Calculated properties

Calculations on RhNa2CsCl6 (#148) (4 GPa) with HSE06 hybrid DFT yield a calculated electronic band gap of 3.68 eV.
With vdW-DF3-opt1, we obtain for CdNa2GeSe2S2 (#5) an average electron effective mass of 0.45 m0.
With GGA-PBEsol, we obtain for RbGe2N2I3 (#59) a density ρ of 4.987 g/cm3, a mean distance to the closest neighbouring atom of 2.361 angstrom, a lattice constant a of 6.534 angstrom, a unit-cell parameter b of 19.66 angstrom, a lattice parameter c of 3.314 angstrom and a first-shell ⟨d⟩ at the Ge site of 1.827 angstrom.
With GGA-PBEsol, we obtain for ordered Al0.25In0.75Se (#221) a heat of formation of -0.40 eV per atom.
With HISS, we obtain for AuRbH2I4 (#23) (cell parameters taken from RbAgH2I4) a softest optical mode frequency at q = 0 (negative if unstable) of -465.6 1/cm.
Calculations on Ir6TiHfSc4 (#12) (biaxial ε_∥ = +0.5%, (100) plane) with GGA-PBEsol (remark: without LO-TO splitting) yield a top zone-centre optical mode of 293 1/cm.
With r2SCAN+rVV10, we obtain for ordered Sc0.5Al0.5N (#59) a calculated electronic band gap of 1.26 eV.
Calculations on Zn2Y (#189) with SCAN+rVV10 yield a cell volume per atom of 19.2 Å³/atom.
With HSE06 hybrid DFT, we obtain for Co2YBSi (#107) a calculated electronic band gap of 0.00 eV.
With HSE06 hybrid DFT, we obtain for RuMo2Nb (#40) a calculated electronic band gap of 0.00 eV.
Calculations on GaAlNP (#1) (uniaxial strain ∥ [100]: +1.5%) with HSE06 hybrid DFT yield a strain energy of 1.775 meV per atom and a stress along the uniaxial loading direction (positive for tension) of 2.525 GPa.
With r2SCAN meta-GGA, we obtain for MgAuAl (Cmcm) a density of states within about 0.2 eV of the Fermi energy of 0.273 states/eV per atom, an orientationally averaged unscreened plasma frequency of 6.247 eV and a mean ρ_0 × λ over crystal directions of 12.43 10⁻¹⁶ Ω m².
Calculations on zinc-blende ZnTe with GGA-PBEsol yield an average lattice thermal conductivity at 300 K of 22.67 W/(m·K) and a κ_l,avg (300 K, no isotope scattering) of 23.94 W/(m·K). Experimentally, ZnTe (F-43m) has a thermal conductivity of 0.18 W/(cm K) (300 K, lattice part).
With HISS, we obtain for AuYP (#187) (remark: without LO-TO splitting) a top zone-centre optical mode of 315 1/cm.
Calculations on In2NaCsBr4 (#10) with LDA (VWN) yield a harmonic average of the effective mass of holes over crystal directions of 0.942 m0.
Calculations on HfNbTiN3 (P312) with DFT-LDA (remark: doubtful: it includes the strain energy of another functional's geometry) yield a heat of formation of -1.89 eV per atom.
Calculations on Ga2Na2SSe3 (#5) with AM05 yield a heat of formation of -0.86 eV per atom.
With GGA-PBEsol, we obtain for LuTaO4 (Cmcm) (on the lattice of LuVO4) (remark: without LO-TO splitting) a top zone-centre optical mode of 909 1/cm.
With GGA-PBEsol, we obtain for ZnMg5O6 (#155) (biaxial ε_∥ = +1%, (0001) plane) a strain energy of 1.548 meV per atom and a mean in-plane stress σ_∥ (positive = tensile) of 2.385 GPa.
With MS2, we obtain for Al5RuTi2 (#65) a calculated electronic band gap of 0.00 eV.
Calculations on Au2Ge2BiSb (#6) (uniaxial strain ∥ [001]: +1%) with HSEsol (remark: doubtful: it relaxed to a cell whose proportions differ from the given one's by over 8%) yield a cell volume per atom of 22.1 Å³/atom.
Calculations on Pd3VTi4 (#123) with PET-MAD-S 1.6 (machine-learned potential) yield a cell volume per atom of 15.4 Å³/atom.
With r2SCAN meta-GGA, we obtain for In3P2As (#164) (uniaxial strain ∥ [0001]: -1%) a density of states within about 0.2 eV of the Fermi energy of 0.450 states/eV per atom, an orientationally averaged unscreened plasma frequency of 5.898 eV, a ħω_p,ab of 5.935 eV, a bare c-axis plasma frequency ω_p,c of 5.822 eV, a mean ρ_0 × λ over crystal directions of 11.34 10⁻¹⁶ Ω m² and a basal-plane ρλ of 11.29 10⁻¹⁶ Ω m².
Calculations on Cs2LiInCl6 (Fm-3m) with GGA-PBEsol yield a softest optical mode frequency at q = 0 (negative if unstable) of 51.08 1/cm.